Simulation summary

We ran r²SCAN on an O vacancy with added F near the interface of nitrided SiO2 on the polar faces of 4H-SiC (nitrided a-SiO$_2$ on 4H-SiC(0001), Si face, interface 1, 0.9 Å into the SiO$_2$) (remark: one site in one model; not checked against measurements) and found that its binding energy of F relative to a free F atom (positive if bound), charge state +1 before and after binding is 6.80 eV, its binding energy of F relative to a free F atom (positive if bound), charge state 0 before and after binding is 4.73 eV, its E$_b$(F) (free-atom reference, E$_F$ = E$_V$ of 4H-SiC, positive if bound) is 6.54 eV, its BE w.r.t. free F atom (positive = bound, midgap E$_F$ in 4H-SiC) is 5.24 eV and its energy cost of removing the bound F as a free atom with E$_F$ at the conduction band edge of 4H-SiC is 4.93 eV. When an arsenic–indium defect pair (As$_{\mathrm{Ge}}$–In$_{\mathrm{Ge}}$) in diamond-cubic Ge (Fd$\bar{3}$m, no. 227) (at the measured lattice, charge 0, atom: As with 3 Ge at 2.46 Å and 1 In at 2.62 Å, part of the defect) is calculated with r²SCAN, the ground-state Bader charge of As is -0.50 e. When a Zn atom (bonded to 4 O; 2.02 Å from the defect) at an O vacancy (charge +2; the missing O was bonded to 1 In and 3 Zn; nearest metals Zn at 2.0 Å, Zn at 2.2 Å, Zn at 2.5 Å, In at 2.6 Å and In at 3.3 Å) in amorphous indium zinc oxide with an atomic In:Zn ratio of 1:5 is calculated with r²SCAN (remark: such values missed their lab check; a learned potential made the glass), the ⁶⁷Zn quadrupolar coupling constant C_Q is 26.3 MHz and the asymmetry parameter η of the electric field gradient tensor is 0.64. When dissociation of adsorbed CH$_3$CHCH$_2$ into CH$_3$CCH$_2$* and H* on Al-terminated Ni$_2$Al$_3$(10$\bar{1}$1) is calculated with optB88-vdW//rev-vdW-DF2 (remark: not checked against measurements), the reaction energy at infinite separation of the adsorbed species is 0.42 eV. We ran r2SCAN-D4/SMD//B3LYP-D4 on the aqueous cleavage of the Si-O bond of Si(C(CH3)3)(OH)2-OSiH3 (a cluster model of a low-k film or a silane's monolayer) by HF (3 further explicit waters, etchant at 1 mol/L, an alternative to the lowest path found, associative path) (remark: this method missed its lab check) and found that its maximum Gibbs energy rise from the reactants or any minimum to a later transition state at 25 °C is 74.7 kJ mol⁻¹. We ran r2SCAN on HSE06 geometries on a magnesium–tantalum defect pair (Mg$_{\mathrm{Hf}}$–Ta$_{\mathrm{Hf}}$) in m-HfO$_2$ (charge 0, spin 1/2, about C1 symmetry, nucleus: Mg with 6 O at 2.01 to 2.25 Å, part of the defect, 2.16 Å from the atom with the most spin) (remark: this charge is never the stable one; the isotropic part lacks core polarization) and found that its A$_{iso}$(²⁵Mg) is 2.04 MHz and its anisotropic ²⁵Mg hyperfine coupling constant b (A∥ = a + 2b) is -0.19 MHz. We ran r2SCAN+rVV10//rev-vdW-DF2 on the reaction Hf(NH3)Br4* → HfBr4* + NH3* on Hf/N-terminated HfN(100) (remark: this method puts whole depositions too far uphill) and found that its reaction energy at infinite separation of the adsorbed species is 0.06 eV. We ran r2SCAN+rVV10 on r2SCAN geometries on an Rh atom inserted into amorphous Zn$_2$SiO$_4$ (for q = 0, averaged over cells with only the lowest-energy site of each counted) (remark: not checked against measurements; a learned potential made the glass; the glass settled further in some cells) and found that its E$_{sol}$ vs. bulk Rh is 2.43 eV and its incorporation energy relative to an isolated Rh atom is -3.35 eV.